{"formula": "FeCo3B4", "sg": "Pm", "case": "double counting: fixed, kelvin: 600", "xc": "r²SCAN+DMFT at 600 K with a fixed double counting", "magnetic ions' share of the states at the poorer edge of the gap by DMFT, taken as 0 if there is no gap or a wide band sets it [%]": 0.00}
{"formula": "LaRh₅P₂", "sg": "Immm, orthorhombic", "xc": "r2SCAN", "shear modulus [GPa]": 69, "Young's modulus [GPa]": 185}
{"formula": "Ta3Au2N", "sg": "P4132", "xc": "r2SCAN", "volume [Å³/atom]": 14.9}
{"formula": "KHg(OCN)₃", "sg": "Pnma, orthorhombic", "xc": "r2SCAN", "electronic permittivity by r2SCAN": 2.66}
{"formula": "Mg₄TeSe₃(210)", "sg": "Pmn2₁, orthorhombic", "xc": "r²SCAN+rVV10", "surface energy [J/m2]": 0.54}
{"formula": "In₂SeS₂", "sg": "I4₁md, tetragonal", "case": "neutral point defect Vac_S", "xc": "r2SCAN", "change of the net moment by a vacancy [μB]": 0.00}
{"formula": "Al₂₃B₅₀", "sg": "P1̄, triclinic", "xc": "r2SCAN", "net magnetic moment [μB/atom]": 0.00}
{"formula": "TlYSe₂", "sg": "R3̄m, rhombohedral", "xc": "r²SCAN+rVV10", "volume [Å³/atom]": 28.6}
{"formula": "alpha-calcium pentafluoroaluminate", "xc": "r2SCAN", "net magnetic moment [μB/atom]": 0.00}
{"formula": "Na₂Pd₃P₃", "sg": "Immm, orthorhombic", "xc": "r2SCAN", "net magnetic moment [μB/atom]": 0.00}
{"formula": "Na32Mn7GaO32", "sg": "P1", "xc": "r²SCAN+U", "remark": "the magnetic order is undecided", "net magnetic moment [μB/atom]": 0.28}
{"formula": "HfVGa", "sg": "I4/mmm, tetragonal", "xc": "r²SCAN+rVV10", "formation energy [eV/atom]": -0.43}